DFT results

Within hybrid DFT (HSE06), Zn$_3$PdCu$_4$ (Im$\bar{3}$m) (remark: doubtful: the cell and its end members may not have kept one structure) is found to have an energy of mixing from PdCu and ZnCu in the Pm-3m structure of -45.35 meV/atom.